| formula | space group | method | avg. distance from Mg to its 8 NNs [Å] |
|---|---|---|---|
| orthorhombic Sr2Ni4MgZn5 | Cmmm | DFT-r2SCAN | 2.694 |
| orthorhombic CaMgN12 | F222 | DFT-r2SCAN | 2.402 |